Computed values

amorphous-phase InGaZnO4, Zn atom (bonded to 4 O; 3.91 Å from the defect) at an O vacancy holding one H (charge +1; as H on metal; the missing O was bonded to 1 In, 1 Ga and 1 Zn; nearest metals In at 1.9 Å, Ga at 2.3 Å, Zn at 2.4 Å, In at 2.8 Å and In at 3.4 Å) | r2SCAN (remark: not checked against measurements; a learned potential made the glass; without the cell's charged background, about 0.2 eV higher per unit of positive charge; with the core hole its sign may differ) | initial-state Zn 1s core-level binding energy shift relative to the Zn average in the defect-free film 0.03 eV | Zn 1s BE shift (initial state only, same atom, defective minus pristine) 0.01 eV
amorphous In-Zn oxide (In:Zn = 1:3), Zn atom (bonded to 3 O; to 4 O without the defect; 1.85 Å from the defect) at an O vacancy (charge 0; the missing O was bonded to 2 In and 2 Zn; nearest metals Zn at 1.6 Å, Zn at 1.8 Å, In at 1.9 Å, In at 2.8 Å and Zn at 2.9 Å) | r2SCAN (remark: not checked against measurements; a learned potential made the glass; with the core hole its sign may differ) | initial-state Zn 1s core-level binding energy shift relative to the Zn average in the defect-free film 0.62 eV | Zn 1s BE shift (initial state only, same atom, defective minus pristine) 0.93 eV
amorphous indium gallium zinc oxide with an atomic ratio of In:Ga:Zn = 5:1:6, Zn atom (bonded to 4 O; 3.18 Å from the defect) at interstitial H (charge -1; as H on metal; nearest metals Zn at 1.7 Å, Zn at 1.8 Å, Zn at 2.7 Å, Zn at 3.1 Å and Zn at 3.2 Å) | r2SCAN (remark: not checked against measurements; a learned potential made the glass; usually not the lowest form at this charge; without the cell's charged background, about 0.2 eV higher per unit of positive charge; with the core hole its sign may differ) | initial-state Zn 1s core-level binding energy shift relative to the Zn average in the defect-free film 0.13 eV | Zn 1s BE shift (initial state only, same atom, defective minus pristine) -0.05 eV
amorphous indium gallium zinc oxide with an atomic ratio of In:Ga:Zn = 1:1:2, Zn atom (bonded to 4 O; 3.44 Å from the defect) at interstitial H (charge -1; as H on metal; nearest metals Zn at 1.7 Å, In at 1.9 Å, Zn at 3.2 Å, Ga at 3.3 Å and Ga at 3.3 Å) | r2SCAN (remark: not checked against measurements; a learned potential made the glass; usually not the lowest form at this charge; without the cell's charged background, about 0.2 eV higher per unit of positive charge; with the core hole its sign may differ) | initial-state Zn 1s core-level binding energy shift relative to the Zn average in the defect-free film 0.17 eV | Zn 1s BE shift (initial state only, same atom, defective minus pristine) 0.08 eV